When the lanthanum nickel iron sulfide La₃NiFeS₇ (space group P6₃, #173) is calculated with r2SCAN, the average Bader volume of La is 20.7 Å3, the average Bader volume of Ni is 10.6 Å3, the average Bader volume of Fe is 11.4 Å3 and the average Bader volume of S is 26.5 Å3.